- ZrNbVWO10 [P2, no. 3], carriers: holes: hybrid DFT (HSE06) HSE06 hole effective mass along the lightest direction 0.30 m0, assured HSE06 hole DOS effective mass 2.27 m0, hole Fermi surface complexity factor (HSE06) 11.4, assured p-type complexity factor at the HSE06 level 4.7, min[E_VB1(k) − E_VB2(k)] for the top two valence bands near the VBM (HSE06) 0.27 eV
- PbS5 [P21/m, no. 11], temperature: 300, bands: hse06, carriers: holes, doping: 19: strained cells' stresses (r²SCAN+rVV10) longitudinal elastic modulus (AMSET input) 33 GPa
- K2MgSb [Cmcm, no. 63]: DFT (r2SCAN) E_f -0.39 eV per atom
- Y2Mg3Ru [P4/mmm]: DFT (r2SCAN) E_f -0.21 eV per atom
- (110)-oriented chalcopyrite BeSiAs2 surface [I-42d, no. 122]: r²SCAN+rVV10 surface formation energy 1.15 J/m2
- AgPtRhO4 [P2/m]: DFT (r2SCAN) calculated band gap 1.37 eV
- Si7C9 [P3m1, no. 156]: r²SCAN+rVV10 average volume per atom 9.7 A^3/atom
- VO2F [Pmmn, no. 59]: r²SCAN+rVV10 calculated band gap 2.04 eV
- InAsSe [Pnma, no. 62]: r²SCAN+rVV10 average volume per atom 26.8 A^3/atom
- La3Ge4Si2N11 [P4bm, no. 100]: DFT (r2SCAN) magnetic moment per atom 0.00 μB per atom
- (31-2)-oriented Ti4NbC3N2 surface [C2/m, no. 12]: DFT (r2SCAN) workfunction 3.38 eV
- (10-2)-oriented CuNb3O8 surface [P21/c, no. 14]: DFT (r2SCAN) surface formation energy 0.90 J/m2
- MgHf3N4 [Pm-3m, no. 221]: DFT (r2SCAN) r2SCAN electron-phonon resistivity at room temperature in the lowest-resistivity direction 16.17 uOhm cm, resistivity ratio of the least conductive to the most conductive direction at the r2SCAN level 1.00, r2SCAN electron-phonon resistivity at 77 K in the Ziman approximation 1.96 uOhm cm, temperature coefficient of the phonon-limited resistivity at room temperature in r2SCAN 0.425 % per K, electron transport lifetime τ_tr at room temperature (Drude model, r2SCAN) 6.7 fs, Drude plasma frequency calculated with r2SCAN 6.70 eV
- Ac2CuO4 [I4/mmm, no. 139]: r²SCAN+U D_calc 8.73 g cm⁻³, decomposition energy (negative if stable) 38 meV per atom
- Sc2RuSn [F-43m, no. 216]: DFT (r2SCAN) bulk modulus B 125 GPa
- MgNiPdO4 [P2/m, no. 10]: Meep, on r²SCAN+U with the gap of HSE06 wire-grid extinction ratio (ER) at λ = 248 nm 40.2 dB, wire-grid transmittance T at λ = 248 nm 39 %
- CsNiO2 [Cmce, no. 64]: r²SCAN+U average volume per atom 21.9 A^3/atom
- CsHgAlTe3 [P21/c]: hybrid DFT (HSE06) calculated band gap 2.68 eV
- Ca3Ta2Nb4O12 [Pmm2], temperature: 300: hybrid DFT (HSE06) lattice thermal conductivity (LTC) along the highest-LTC direction, HSE06-BTE, 300 K 30.13 W/(m K), isotopically pure mean κ_L at room temperature (HSE06, BTE) 21.99 W/(m K), τ_4ph⁻¹/τ_tot⁻¹ for heat-carrying phonons at room temperature (HSE06, Boltzmann equation) 3.2 %, Λ at κ_cum/κ_L = 0.5 (HSE06 phonon BTE, 300 K) 75.4 nm, phonon thermal conductivity along a at room temperature from the BTE with HSE06 force constants 27.42 W/(m K), κ_L along b at room temperature (BTE, HSE06) 6.86 W/(m K)
- Cs8O [I4/m, no. 87]: DFT (r2SCAN) E_f -0.32 eV per atom
- RaNiO3 [P63/mmc, no. 194]: DFT (r2SCAN) D_calc 7.90 g cm⁻³, decomposition energy (negative if stable) -126 meV per atom, cohesive energy E_c 4.83 eV per atom
- NaTa2CN2 [P-3m1]: DFT (r2SCAN) D_calc 10.11 g cm⁻³, decomposition energy (negative if stable) 33 meV per atom, cohesive energy E_c 6.64 eV per atom, total DOS at the Fermi energy 0.29 per eV per atom
- MnFeSi2 [P21]: DFT (r2SCAN) magnetic moment per atom 0.77 μB per atom
- Zr3TiO4S4 [P4mm], wavelength: 193: HSE06 with independent particles HSE06 absorption coefficient at 193 nm 133.56 per μm, electronic dielectric constant ε_∞ (HSE06, IPA) 9.35
- L10 MgIn: DFT (r2SCAN) bulk modulus B 48 GPa
- Sc2Co [I4/mcm], double counting: fixed, bands: r2scan, kelvin: 600: r²SCAN+DMFT at 600 K with a fixed double counting relative change in resistivity for a tenfold reduction in the assumed scattering rate 88 %
- ordered Mg0.5Zn0.5Al2S4 [F-43m, no. 216]: DFT (r2SCAN) optical dielectric constant calculated with r2SCAN 5.45
- GeSiO(PO4)2 [P1]: hybrid DFT (HSE06) calculated band gap 7.09 eV
- MgAl7 [Fm-3m, no. 225]: DFT (r2SCAN) magnetic moment per atom 0.00 μB per atom
- Hg2WO4 [P21/c, no. 14]: hybrid DFT (HSE06) E_f -1.35 eV per atom [expt.: Hg2WO4 (phase not stated): formation enthalpy = -958 kJ/mol (298 K)]
- BaNiO3 [P63cm, no. 185]: hybrid DFT (HSE06) magnetic moment per atom 0.00 μB per atom
- (0001)-oriented LiHf3B8 surface [P6/mmm, no. 191]: DFT (r2SCAN) workfunction 2.76 eV